First-principles data

PdSi6 in R-3m by r2SCAN => ΔHf 0.1 eV/atom
Ni2O5ZnZr in P2_1/c by r2SCAN+U => ΔHf -2.1 eV/atom
Cr2RuS5 in Cm by r2SCAN+rVV10 => ΔHf -0.8 eV/atom
MgMn2P4Rh2 in Cmcm by r2SCAN+rVV10 => ΔHf -0.6 eV/atom
Ge3N5Sc in P2_1/m by r2SCAN => ΔHf -0.6 eV/atom
AlAsCa2O6 in Cc, treated as non-magnetic by r2SCAN => ΔHf -2.7 eV/atom
NiSe2 in R-3m by r2SCAN+rVV10 => ΔHf -0.3 eV/atom; vs observed: NiSe2 (Pa-3): formation enthalpy = -26 kcal/mol, or -0.376 eV/atom (298 K)
Mn2Ni2GaAs in P21/m by r2SCAN => ΔHf -0.3 eV/atom
Au4Bi2S in Cmcm by r2SCAN+rVV10 => ΔHf 0.0 eV/atom
Cu5Te2F in P1 by r2SCAN+rVV10 => ΔHf -0.4 eV/atom
Ge3Zr2 in Pmma by r2SCAN => ΔHf -0.7 eV/atom
Ca2F6Ti in P-31m by r2SCAN+U => ΔHf -3.8 eV/atom
Tm5OsTe4 in C2/m by r2SCAN+rVV10 => ΔHf -1.2 eV/atom
N7O3Sc9 in Cm by r2SCAN => ΔHf -2.6 eV/atom
AgCo2Zr in P3 by r2SCAN => ΔHf -0.1 eV/atom
CCu2Se3 in C2 by r2SCAN+rVV10 => ΔHf -0.1 eV/atom
Mn2P in Fm-3m by r2SCAN => ΔHf -0.5 eV/atom
AlFeY in Imma by r2SCAN => ΔHf -0.3 eV/atom
F14H4KNSi in P1 by r2SCAN => ΔHf -1.9 eV/atom
Fe2Pd3Zn in Cmmm by r2SCAN => ΔHf -0.2 eV/atom
CVZn in P-1 by r2SCAN => ΔHf -0.3 eV/atom
AgNbO4 in Pc by r2SCAN => ΔHf -1.6 eV/atom
AlCa3Sb4Sc in P4_1 by r2SCAN => ΔHf -1.0 eV/atom
BiGa5Ge2 in R-3m by r2SCAN => ΔHf 0.0 eV/atom